Computed values

According to r2SCAN, amorphous Dy0.8Zn0.2O1.4 on InP (remark: a learned potential made the glass; this method failed its lab check) has an insulator density of 7.843 g/cm³ and an insulator's optical permittivity of 3.862.
According to r2SCAN, a-Al$_{0.5}$Zr$_{0.5}$O$_{1.07}$N$_{0.46}$ on top of GaN (remark: a learned potential made the glass) has an insulator density of 4.339 g/cm³ and an insulator's optical permittivity of 4.420.
At the r2SCAN level, a-Zr$_{0.6}$Ti$_{0.4}$O$_2$ on top of 4H-SiC (remark: a learned potential made the glass) shows an insulator density of 4.575 g/cm³ and an insulator's optical permittivity of 4.676.
At the r2SCAN level, a-Ba$_{0.6}$Hf$_{0.4}$O$_{1.4}$ on top of GaN (remark: a learned potential made the glass) shows an insulator density of 6.249 g/cm³ and an insulator's optical permittivity of 3.416.
According to r2SCAN, a-Hf$_{0.8}$Sm$_{0.2}$O$_{1.9}$ on top of GaN (remark: a learned potential made the glass) has an insulator density of 8.868 g/cm³ and an insulator's optical permittivity of 4.170.
According to r2SCAN, amorphous HfTiO4 on InGaAs2 (remark: a learned potential made the glass; this method failed its lab check) has an insulator density of 6.182 g/cm³ and an insulator's optical permittivity of 4.397.
According to r2SCAN, a-ZrO$_{1.71}$N$_{0.19}$ on top of GaAs (remark: a learned potential made the glass; this method failed its lab check) has an insulator density of 5.186 g/cm³ and an insulator's optical permittivity of 4.748.
According to r2SCAN, a-Zr$_{0.6}$Ba$_{0.4}$O$_{1.16}$N$_{0.29}$ on top of GaN (remark: a learned potential made the glass) has an insulator density of 4.976 g/cm³ and an insulator's optical permittivity of 4.118.
According to r2SCAN, a-In$_{0.6}$Y$_{0.4}$O$_{1.5}$ on top of GaN (remark: a learned potential made the glass) has an insulator density of 5.985 g/cm³ and an insulator's optical permittivity of 4.089.
According to r2SCAN, amorphous Sc0.6Ta0.4O1.9 on GaN (remark: a learned potential made the glass) has an insulator density of 5.286 g/cm³ and an insulator's optical permittivity of 3.928.
According to r2SCAN, a-Ga$_{0.9}$Zr$_{0.1}$O$_{1.55}$ on top of GaSb (remark: a learned potential made the glass; this method failed its lab check) has an insulator density of 5.057 g/cm³ and an insulator's optical permittivity of 3.526.
At the r2SCAN level, a-Zr$_{0.6}$Sc$_{0.4}$O$_{1.8}$ on top of 4H-SiC (remark: a learned potential made the glass) shows an insulator density of 4.486 g/cm³ and an insulator's optical permittivity of 4.206.